1. Ti3C2Sn MAX phase (space group P63/mmc): PBE density of states within about 0.4 eV of the Fermi level 0.333 states/eV per atom
2. ordered NiGe0.125Si0.875 (space group #6): r2SCAN density of states within about 0.4 eV of the Fermi level 0.271 states/eV per atom
3. Na5InGe2 (space group #11), +0.8% uniaxial strain along [100]: PBEsol (remark: doubtful: the average over energy may be far from the value at the Fermi level itself, and can even change the other way) density of states within about 0.4 eV of the Fermi level 0.181 states/eV per atom
4. RuCoIr2Si8 (space group #10), at 2.5 GPa: optB88-vdW density of states within about 0.4 eV of the Fermi level 0.439 states/eV per atom
5. Si8C5Ge3 (space group #6), at 5 GPa: PBEsol density of states within about 0.4 eV of the Fermi level 0.187 states/eV per atom
6. Fe13Ni3 (space group #123): WC density of states within about 0.4 eV of the Fermi level 1.034 states/eV per atom, spin polarisation near the Fermi level -31.77 %, largest spin moment on one atom 2.624 μB
7. La3Ta2N3O4 (space group #119): PBE density of states within about 0.4 eV of the Fermi level 0.267 states/eV per atom
8. ordered Pd2Ge0.5Si0.5 (space group #174), -1.5% biaxial strain in the (0001) plane, other dimensions held: PBEsol density of states within about 0.4 eV of the Fermi level 0.203 states/eV per atom, energy relative to the unstrained cell 8.902 meV/atom, mean in-plane stress, positive in tension -6.801 GPa
9. VMn3O8 (space group R-3m), +0.75% uniaxial strain along [11-20]: PBE+D3(BJ) density of states within about 0.4 eV of the Fermi level 0.307 states/eV per atom, largest spin moment on one atom 2.893 μB, energy relative to the unstrained cell 0.475 meV/atom, uniaxial stress, positive in tension 2.196 GPa
10. InAl5N3P3 (space group #156): PBE density of states within about 0.4 eV of the Fermi level 0.077 states/eV per atom
11. Pt2Hg2O7 (space group #227): PBE (remark: doubtful: the average over energy may be far from the value at the Fermi level itself, and can even change the other way) density of states within about 0.4 eV of the Fermi level 0.493 states/eV per atom
12. ordered W0.5Mo0.5STe (space group #6), +1.6% uniaxial strain along [010]: vdW-DF-cx density of states within about 0.4 eV of the Fermi level 0.323 states/eV per atom
13. MoPt2Si3 (space group Pmc21), +2% uniaxial strain along [100]: PBEsol density of states within about 0.4 eV of the Fermi level 0.209 states/eV per atom, energy relative to the unstrained cell 4.157 meV/atom, uniaxial stress, positive in tension 4.548 GPa
14. ZrWN2 (space group P-6), -0.5% biaxial strain in the (10-10) plane: PBE density of states within about 0.4 eV of the Fermi level 0.163 states/eV per atom, energy relative to the unstrained cell 1.072 meV/atom, mean in-plane stress, positive in tension -2.745 GPa
15. ordered PdTe0.5Se0.5S (space group #4): r2SCAN density of states within about 0.4 eV of the Fermi level 0.133 states/eV per atom
16. CoAgRu2 (space group #191): PBEsol density of states within about 0.4 eV of the Fermi level 1.476 states/eV per atom, spin polarisation near the Fermi level -15.37 %, largest spin moment on one atom 2.015 μB
17. YFe3 (space group #166): LDA density of states within about 0.4 eV of the Fermi level 1.143 states/eV per atom, spin polarisation near the Fermi level -22.96 %
18. AlB2As3 (space group #36), at 16 GPa: PBE density of states within about 0.4 eV of the Fermi level 0.070 states/eV per atom
19. Sn (space group P4/nmm), -2% uniaxial strain along [001]: PBEsol density of states within about 0.4 eV of the Fermi level 0.569 states/eV per atom, highest zone-centre vibration of the computed cell 127.2 cm⁻¹, energy relative to the unstrained cell 15.41 meV/atom, uniaxial stress, positive in tension 1.681 GPa
20. ordered Zr2Ta0.5Nb0.5MoN4 (space group #42): PBEsol density of states within about 0.4 eV of the Fermi level 0.335 states/eV per atom
21. PdNi6Cu2Sn3 (space group #164), -4.5% biaxial strain in the (0001) plane, other dimensions held: PBEsol density of states within about 0.4 eV of the Fermi level 0.496 states/eV per atom, energy relative to the unstrained cell 80.91 meV/atom, mean in-plane stress, positive in tension -24.88 GPa
22. HfZr2MoF12 (space group R-3m): PBEsol density of states within about 0.4 eV of the Fermi level 0.602 states/eV per atom
23. SrSiSb (space group #146), at 0.5 GPa: PBE density of states within about 0.4 eV of the Fermi level 0.428 states/eV per atom
24. MnFe5Se6 (space group #164), +2.4% biaxial strain in the (0001) plane, other dimensions held: LDA density of states within about 0.4 eV of the Fermi level 1.145 states/eV per atom, spin polarisation near the Fermi level -19.44 %, largest spin moment on one atom 3.093 μB, mean in-plane stress, positive in tension 4.684 GPa
25. copper(II) selenide (space group #63): PBEsol density of states within about 0.4 eV of the Fermi level 0.352 states/eV per atom
26. Cu2Cd (space group P63/mmc): PBE density of states within about 0.4 eV of the Fermi level 0.352 states/eV per atom
27. ferrous chloride (space group #12), +3% biaxial strain in the (001) plane, other dimensions held: rev-vdW-DF2 (remark: not the ground state; doubtful) density of states within about 0.4 eV of the Fermi level 0.954 states/eV per atom
28. Hf2TaNi2Si3 (space group #8), -0.8% biaxial strain in the (001) plane: PBEsol density of states within about 0.4 eV of the Fermi level 0.435 states/eV per atom, energy relative to the unstrained cell 2.201 meV/atom, mean in-plane stress, positive in tension -2.963 GPa
29. WTiO4 (space group #31), at 8 GPa: r2SCAN density of states within about 0.4 eV of the Fermi level 0.393 states/eV per atom
30. VTaNbC3 (space group #12), C2/m order with 67% unlike pairs: r2SCAN+rVV10 density of states within about 0.4 eV of the Fermi level 0.378 states/eV per atom
31. ordered PdSe0.5S1.5 (space group #7), +1.6% biaxial strain in the (001) plane, other dimensions held: rev-vdW-DF2 density of states within about 0.4 eV of the Fermi level 0.176 states/eV per atom, energy relative to the unstrained cell 3.741 meV/atom, mean in-plane stress, positive in tension 1.978 GPa
32. Hf2Ti2AlN3 (space group P-3m1), at 16 GPa: PBEsol density of states within about 0.4 eV of the Fermi level 0.262 states/eV per atom